DFT results

According to RPA, on RPBE's structures, an AlB2-type CaGa2(0001) slab (sites: 1) has a RPA adsorption energy of H of -0.46 eV.